Simulation summary

Crystal  Space group  Case  Theory  Angle of the mode eigenvector to the crystallographic c axis at the defect's aluminum atom [degrees]
wurtzite zinc oxide  P6<sub>3</sub>mc, hexagonal  aluminum-copper pair (Al<sub>Zn</sub>–Cu<sub>Zn</sub>), charge +1, Cs symmetry, local vibrational mode: the 7th highest of 7, in a phonon gap  r²SCAN  54